| Compound | Symmetry | System | Theory | Remark | Result |
|---|---|---|---|---|---|
| VIn3O7 | Cmcm, No. 63 | - | DD-r2SCANH with spin-orbit coupling | - | theoretical band gap Eg 2.92 eV |
| LiGe3P3 | Pmc21 | - | DFT-r2SCAN | - | ρ 3.64 g cm⁻³; energy relative to competing phases 3 meV/atom; energy of cohesion 3.55 eV atom⁻¹ |
| Ca2Rb3F7 | I4/mmm, No. 139 | - | DFT-r2SCAN | - | depth of the hole polaron level 4.79 eV; EST (hole) 1.908 eV |
| Zn16VW7O32 | C2 | (110) surface | DFT-r2SCAN | - | E_surf 0.44 J/m^2 |
| monoclinic strontium aluminate | - | - | G₀W₀@r2SCAN, before the exciton | - | one-shot GW bandgap before subtracting the exciton binding energy 7.29 eV |
| Hf5Si3N | P63/mcm, No. 193 | - | r2SCAN, for its lowest face | - | E_surf 2.02 J/m^2; work function Φ 3.77 eV |
| SrPdIn6 | P4/mmm | - | DFT-r2SCAN | - | modulus of rigidity 21 GPa; E 55 GPa |
| rock-salt barium oxide | Fm-3m, No. 225 | face: (1 0 0), atoms: as cut | a search for surface states (r2SCAN) | - | theoretical part of the energy gap Eg taken up by surface states 0.27 eV; theoretical extension of filled surface states into the gap from the valence band edge 0.27 eV; theoretical energy depth to which empty surface states extend into the bandgap 0.00 eV |
| AlHgI4 | P-1, No. 2 | (01-1) slab | r2SCAN+rVV10 | - | E_surf 0.18 J/m^2 |
| Mg4NiO6H2 | P-3m1, No. 164 | (0001) slab | r2SCAN+U+rVV10 | - | E_vac − E_VBM 3.11 eV |
| WIn2O6 | P212121, No. 19 | - | DFT-HSE06 | - | theoretical band gap Eg 4.26 eV |
| Cu9KSi4 | I4/mcm, No. 140 | (001) slab | DFT-r2SCAN | - | electron work function 3.21 eV |
| BiAl16Sb15O48 | R3 | - | optB86b-vdW | - | volume 14.2 Å³ per atom |
| IrHf2 | Fd-3m, No. 227 | - | DFT-r2SCAN | - | total magnetic moment per atom 0.00 μ_B/atom |
| Cs5GeAs3 | Pnma, No. 62 | - | DFT-r2SCAN | - | modulus of rigidity 7 GPa; E 18 GPa |
| AlZn7Sm16Sb32 | I-42m, No. 121 | - | r2SCAN+rVV10 | 4f moments left out | total magnetic moment per atom 0.00 μ_B/atom |
| BaNi5Ge3 | Cmcm | - | DFT-r2SCAN | - | formation energy from the elements -0.40 eV atom⁻¹ |
| Sn8Te7S | R3m, No. 160 | - | r2SCAN+rVV10 | - | ρ 6.21 g cm⁻³; energy relative to competing phases 21 meV/atom; energy of cohesion 3.31 eV atom⁻¹; DOS at the Fermi level 0.00 per eV per atom |
| Al2CTe | I-42d, No. 122 | - | r2SCAN+rVV10 | - | total magnetic moment per atom 0.00 μ_B/atom |
| NbPdB | Pnma | (102) surface | DFT-r2SCAN | - | electron work function 4.81 eV |
| La9Ni5O19 | Fmm2 | - | DFT-r2SCAN | the magnetic order is undecided | total magnetic moment per atom 0.03 μ_B/atom |
| stannite CuZn2InS4 | I-42m | (110) surface | r2SCAN+rVV10 | - | ionization energy (IE) calculated with a semilocal XC functional 5.51 eV; CBM depth below vacuum (semi-local functional) 4.30 eV |
| CuCrP2S6 (CCPS) | C2, No. 5 | - | r2SCAN+rVV10 | the magnetic order is undecided | total magnetic moment per atom 0.00 μ_B/atom |
| IrNiMg | Imma, No. 74 | (001) slab | r2SCAN+rVV10 | - | E_surf 2.06 J/m^2 |
| Ag5I4Cl | R3m, No. 160 | - | r2SCAN+rVV10 | - | volume 32.8 Å³ per atom |
| IrZrHf | Fmmm, No. 69 | (111) slab | DFT-r2SCAN | on (111), O next to Zr, H to Hf and Ir | r²SCAN co-adsorption energy of adjacent H2O fragments -2.34 eV |
| NiSrGe3 | I4mm, No. 107 | (112) slab, no spin | DFT-r2SCAN | - | E_surf 0.85 J/m^2 |
| CrFeTeO6 | P42nm, No. 102 | - | DFT-HSE06 | - | theoretical direct band gap 2.82 eV |
| Si3AsTe6 | P21/m, No. 11 | - | r2SCAN+rVV10 | - | formation energy from the elements 0.08 eV atom⁻¹ |
| γ-magnesium orthogermanate | - | (310) slab | DFT-r2SCAN | - | E_surf 2.00 J/m^2 |
| Cu8NiV7O32 | Cm | - | r2SCAN+U+rVV10 | - | ρ 4.71 g cm⁻³; energy relative to competing phases 175 meV/atom |
| SnCdCuAgSe4 | I-4, No. 82 | - | r2SCAN+rVV10 | - | volume 25.8 Å³ per atom |